Simulation summary

DFT (r2SCAN) predicts that rhombohedral Hf2AlC (R3m) has a frequency of the lowest Γ-point optical mode (negative values denote imaginary frequencies) of 137.7 1/cm.

DFT (r2SCAN) predicts that Ag2InGaSe2Te2 (C2) (+3% biaxial strain in the (001) plane, other dimensions held) has a frequency of the lowest Γ-point optical mode (negative values denote imaginary frequencies) of 21.18 1/cm.

DFT (r2SCAN) gives Mn2CoIn (P4mm) a frequency of the lowest Γ-point optical mode (negative values denote imaginary frequencies) of 129.0 1/cm.

DFT (PBEsol) gives cubic Na3AgCl3Br (Pm-3m) a frequency of the lowest Γ-point optical mode (negative values denote imaginary frequencies) of 39.08 1/cm, an average high-frequency dielectric constant of 3.358, a direction-averaged n(0) of 1.833 and an optical anisotropy Δn (n_e − n_o) of 0.000.

hybrid DFT (HSE06) predicts that orthorhombic Ga6AlAsSb6 (Imm2) (+0.5% [100] uniaxial strain) has a frequency of the lowest Γ-point optical mode (negative values denote imaginary frequencies) of 41.73 1/cm.

hybrid DFT (HSE06) predicts that orthorhombic Y3GaO6 (Cmc21) has a frequency of the lowest Γ-point optical mode (negative values denote imaginary frequencies) of 94.14 1/cm.

HSE06+D3 predicts that triclinic YVS4 (P-1) (at p = 3 GPa) has a frequency of the lowest Γ-point optical mode (negative values denote imaginary frequencies) of 85.76 1/cm.

DFT (PBEsol) gives CaMnSi2O6 (R-3) a frequency of the lowest Γ-point optical mode (negative values denote imaginary frequencies) of 110.4 1/cm.

hybrid DFT (HSE06) predicts that trigonal In2Al2PAs3 (P3m1) has a frequency of the lowest Γ-point optical mode (negative values denote imaginary frequencies) of 43.93 1/cm.

DFT (r2SCAN) gives trigonal Al2PSb (P3m1) (+3% (0001) biaxial strain, out-of-plane dimension fixed) a frequency of the lowest Γ-point optical mode (negative values denote imaginary frequencies) of 79.73 1/cm.

DFT (r2SCAN) predicts that cubic Mn6AlGaN2 (Fm-3m) has a frequency of the lowest Γ-point optical mode (negative values denote imaginary frequencies) of 94.96 1/cm.

Stillinger-Weber (force field) gives Hg3Zn3Se4Te2 (Cm) (at 2 GPa) a frequency of the lowest Γ-point optical mode (negative values denote imaginary frequencies) of 49.09 1/cm.

rVV10 predicts that triclinic In2SnSi3O11 (P1) has a frequency of the lowest Γ-point optical mode (negative values denote imaginary frequencies) of 76.17 1/cm.

rVV10 gives 1T-tantalum diselenide (-2% [1-100] uniaxial strain) a frequency of the lowest Γ-point optical mode (negative values denote imaginary frequencies) of 137.2 1/cm.

DFT (r2SCAN) predicts that V4ReMo3 (Fmmm) has a frequency of the lowest Γ-point optical mode (negative values denote imaginary frequencies) of 158.8 1/cm.

DFT (r2SCAN) gives rhombohedral MgLuCu3Ag (R3m) a frequency of the lowest Γ-point optical mode (negative values denote imaginary frequencies) of 83.17 1/cm.